Computed values

A Fe interstitial (Fe_i) in monoclinic HfO2 (charge +3, spin 3/2, about Ci symmetry, nucleus: O with 1 Fe at 1.84 Å and 3 Hf at 2.17 to 2.23 Å, 1.84 Å from the atom with the most spin, mean of 2 alike) was studied in r²SCAN on HSE06 geometries, where its ¹⁷O NQCC equals -3.90 MHz and its spin density integrated over the atom's Voronoi cell equals 0.023 electrons. Within r²SCAN on HSE06 geometries, C on O's site next to Sn on Si's site in α-quartz SiO2 [P3221] (charge -1, spin 1/2, about C1 symmetry, nucleus: O with 2 Si at 1.60 to 1.61 Å, 2.86 Å from the atom with the most spin) is found to have a ¹⁷O NQCC of -5.52 MHz and a spin density integrated over the atom's Voronoi cell of 0.013 electrons.